First-principles data

r2SCAN predicts that Cu_Si in zircon-type ZrSiO4 (remark: the spin is unsure) has a unpaired electrons (charge 0) of 3, a unpaired electrons (charge -1) of 2, a unpaired electrons (charge -2) of 1, a unpaired electrons (charge -3) of 0.0, a local moment on the Cu atom (charge 0, in its PAW sphere) of 1.08 μB and a local moment on the Cu atom (charge -1, in its PAW sphere) of 0.95 μB.
r2SCAN+rVV10 gives Cr on Al's site in Al2SbAs (P-4m2) (an ordered alloy) a unpaired electrons (charge +1) of 2, a unpaired electrons (charge 0) of 3, a unpaired electrons (charge -1) of 4, a local moment on the Cr atom (charge +1, in its PAW sphere) of 2.91 μB, a local moment on the Cr atom (charge 0, in its PAW sphere) of 3.11 μB and a local moment on the Cr atom (charge -1, in its PAW sphere) of 3.38 μB.
r2SCAN gives Li_Al in ordered Ga0.25Al0.75P (P-43m, No. 215) (atomically ordered alloy) (remark: the spin is unsure) a unpaired electrons (charge +4) of 0.0, a unpaired electrons (charge 0) of 2, a unpaired electrons (charge -1) of 1 and a unpaired electrons (charge -2) of 0.0.
r2SCAN gives Mn_i in ordered Hf0.5Zr0.5O2 (Cmmm, No. 65) (remark: a lower state may be missing) a unpaired electrons (charge +4) of 3, a unpaired electrons (charge +3) of 4, a unpaired electrons (charge +2) of 5, a unpaired electrons (charge +1) of 4, a unpaired electrons (charge -3) of 0.0 and a local moment on the Mn atom (charge +4, in its PAW sphere) of 2.79 μB.
r2SCAN gives Au_Al in ordered AlSb0.125As0.875 (F-43m, No. 216) (ordered-alloy host, Wyckoff position 16e, coordinated by 3 As and 1 Sb (mean bond length 2.49 Å)) (remark: the spin is unsure) a unpaired electrons (charge 0) of 2, a unpaired electrons (charge -1) of 1, a unpaired electrons (charge -2) of 0.0, a local moment on the Au atom (charge 0, in its PAW sphere) of 0.25 μB and a local moment on the Au atom (charge -1, in its PAW sphere) of 0.14 μB.
r2SCAN gives Ag on Ga's site in luzonite Ga3AlAs4 (P-43m) (an ordered alloy) (remark: the spin is unsure) a unpaired electrons (charge -1) of 1, a unpaired electrons (charge -2) of 0.0 and a local moment on the Ag atom (charge -1, in its PAW sphere) of 0.13 μB.
r2SCAN predicts that Ni_In in ordered In0.5Al0.5P (P-4m2, No. 115) has a unpaired electrons (charge -1) of 2, a unpaired electrons (charge -2) of 1, a local moment on the Ni atom (charge -1, in its PAW sphere) of 1.23 μB and a local moment on the Ni atom (charge -2, in its PAW sphere) of 0.75 μB.
r2SCAN+rVV10 gives W_i in orthorhombic diantimony triselenide (Pnma, No. 62) (remark: the spin is unsure; a lower state may be missing) a unpaired electrons (charge -3) of 1, a local moment on the W atom (charge +5, in its PAW sphere) of 0.84 μB, a local moment on the W atom (charge +4, in its PAW sphere) of 1.44 μB, a local moment on the W atom (charge +3, in its PAW sphere) of 2.07 μB, a local moment on the W atom (charge -1, in its PAW sphere) of 0.60 μB and a local moment on the W atom (charge -3, in its PAW sphere) of 0.56 μB.
r2SCAN+rVV10 predicts that Fe_Mo in hexagonal molybdenum(IV) telluride has a unpaired electrons (charge +1) of 1, a unpaired electrons (charge 0) of 2, a unpaired electrons (charge -1) of 3, a local moment on the Fe atom (charge +1, in its PAW sphere) of 2.16 μB, a local moment on the Fe atom (charge 0, in its PAW sphere) of 2.19 μB and a local moment on the Fe atom (charge -1, in its PAW sphere) of 2.32 μB.
r2SCAN gives Re_Ca in alpha-calcium difluoride (remark: the spin is unsure) a unpaired electrons (charge -2) of 3, a unpaired electrons (charge -3) of 4, a unpaired electrons (charge -4) of 3, a local moment on the Re atom (charge +4, in its PAW sphere) of 0.85 μB, a local moment on the Re atom (charge +3, in its PAW sphere) of 1.76 μB and a local moment on the Re atom (charge +2, in its PAW sphere) of 0.90 μB.
r2SCAN gives Ru_Sn in dizinc stannate (P4_122, No. 91) (remark: the spin is unsure) a unpaired electrons (charge +2) of 2, a unpaired electrons (charge +1) of 3, a unpaired electrons (charge 0) of 2, a unpaired electrons (charge -1) of 1, a local moment on the Ru atom (charge +2, in its PAW sphere) of 1.73 μB and a local moment on the Ru atom (charge +1, in its PAW sphere) of 2.09 μB.
r2SCAN predicts that Re_Cd in zinc-blende cadmium monosulfide (remark: the spin is unsure) has a unpaired electrons (charge +3) of 2, a unpaired electrons (charge +2) of 1, a unpaired electrons (charge +1) of 0.0, a local moment on the Re atom (charge +3, in its PAW sphere) of 1.31 μB and a local moment on the Re atom (charge +2, in its PAW sphere) of 0.70 μB.
r2SCAN gives Fe_Ti in ordered PbZr0.5Ti0.5O3 (R3m, No. 160) a unpaired electrons (charge +1) of 3, a unpaired electrons (charge -1) of 5, a unpaired electrons (charge -2) of 4, a local moment on the Fe atom (charge +1, in its PAW sphere) of 2.42 μB, a local moment on the Fe atom (charge -1, in its PAW sphere) of 4.11 μB and a local moment on the Fe atom (charge -2, in its PAW sphere) of 3.70 μB.